DFT results

With PBEsol on HSE06 geometries, we obtain for a Ge–Hf defect pair (GeAl–HfAl) in wurtzite AlN (P6₃mc) (charge -1, spin 1/2, about Cs symmetry, nucleus: N with 3 Al at 1.86 to 1.89 Å and 1 Hf at 2.11 Å, 2.11 Å from the atom with the most spin, mean of 2 alike) an isotropic ¹⁴N hfcc of 1.29 MHz, a ¹⁴N dipolar HFCC A_dip (A∥ = A_iso + 2A_dip) of 1.41 MHz, a quadrupolar coupling constant CQ for nitrogen-14 of -0.80 MHz and a Voronoi spin population of the atom of 0.043 electrons.